DFT results

[HSE06] Sc2AgSi2 [P4/mbm], Zr substituting for Sc, 1 in 12 (remark: doubtful: it includes the strain energy of another functional's geometry): energy of substitution = -0.13 eV
[r2SCAN] Nb₄Al₂CN [P-3m1, no. 164], tantalum-on-niobium substitution (next to 3 C), 1 in 16: energy of substitution = 0.01 eV
[rev-vdW-DF2] Ba3SiO5 [I4/mcm], Ti substituting for Ba (8-fold site), 1 in 12 (remark: doubtful: it includes the strain energy of another functional's geometry): energy of substitution = 2.76 eV
[PET-OMat-S (machine-learned potential)] Ca₂Zn₂In [P4/mbm, no. 127], magnesium-on-indium substitution, 1 in 6: energy of substitution = 0.47 eV
[SevenNet-l3i5 (machine-learned potential)] LaNbPO [P4/nmm, no. 129], sulfur-on-oxygen substitution, 1 in 8: energy of substitution = 2.82 eV
[HSE06] skutterudite RhP₃, ruthenium-on-rhodium substitution, 1 in 8: energy of substitution = 0.48 eV
[MS1] Ga3Al3PAs5 [P1], Si substituting for As (site 2 of 5), 1 in 10 (remark: doubtful: it includes the strain energy of another functional's geometry): energy of substitution = 2.15 eV
[PBEsol] Ca₄IrO₆ [R-3c, no. 167], manganese-on-iridium substitution, 1 in 4: energy of substitution = -3.26 eV
[SevenNet-l3i5 (machine-learned potential)] AgCuAu₂Sn₂ [C2/m, no. 12], palladium-on-silver substitution, 1 in 6: energy of substitution = -0.69 eV
[LDA] GaAl₅As₃Sb₃ [P3m1, no. 156], sulfur-on-arsenic substitution (next to 1 Al and 3 Ga), 1 in 12 (remark: doubtful: it includes the strain energy of another functional's geometry): energy of substitution = -0.13 eV
[MS-B86bl] Hf₃NbAl₂C₂ [P3m1, no. 156], zinc-on-aluminum substitution (next to 6 Al, 3 Hf and 3 Nb), 1 in 8 (remark: doubtful: it includes the strain energy of another functional's geometry): energy of substitution = 0.81 eV
[r2SCAN+D3(BJ)] 1T-TiS2 [P-3m1], Si substituting for Ti, 1 in 9: energy of substitution = 3.09 eV
[PBEsol] Ba₂MgGa₄Al₃ [C222, no. 21], germanium-on-gallium substitution (site 3 of 3), 1 in 12: energy of substitution = -0.26 eV
[HSE06] Ta₆C₃N [R3, no. 146], boron-on-carbon substitution (site 3 of 3), 1 in 12 (remark: doubtful: it includes the strain energy of another functional's geometry): energy of substitution = 0.38 eV
[SevenNet-0 (machine-learned potential)] boron carbide (B₁₃C₂), gallium-on-boron substitution (next to 5 B and 1 C), 1 in 52: energy of substitution = 1.84 eV
[PET-OMat-S (machine-learned potential)] CsVCl₆ [F-43m, no. 216], germanium-on-vanadium substitution, 1 in 4: energy of substitution = 2.61 eV